{"compound": "InGaZnO₄ quenched into the amorphous state at 3 K ps⁻¹", "system": "hydroxyl's O at interstitial H (charge +1)", "method": "LAK with a full core hole on r2SCAN geometries", "remark": "such values missed their lab check; a learned potential made the glass; some sites include a lasting rearrangement of the glass", "mean O K-edge leading-edge position at 0.25 Mb for the 4 sites with 1 In and 1 Ga in the first coordination shell (1 eV broadening, calibrated to the experimental ZnO peak position) [eV]": 533.49, "mean O K-edge absorption onset over the 3 sites bonded to 1 In, 1 Ga and 1 Zn (cross-section threshold 0.25 Mb, 1 eV broadening, calibrated to the measured ZnO peak) [eV]": 533.52, "mean O K-edge leading-edge position at 0.25 Mb for the 3 sites with 1 In and 1 Zn in the first coordination shell (1 eV broadening, calibrated to the experimental ZnO peak position) [eV]": 533.30, "mean O K-edge leading-edge position at 0.25 Mb for the 4 sites with 1 In and 2 Zn in the first coordination shell (1 eV broadening, calibrated to the experimental ZnO peak position) [eV]": 533.78, "centroid of the O K-edge X-ray absorption spectrum between 528 and 548 eV, broadened by 1 eV, aligned to the experimental peak of ZnO and averaged over 33 sites [eV]": 539.41, "centre of gravity of the oxygen K-edge X-ray absorption from 528 to 548 eV, with 1 eV broadening and the energy scale set by the measured ZnO peak, smallest of 33 site values [eV]": 538.89}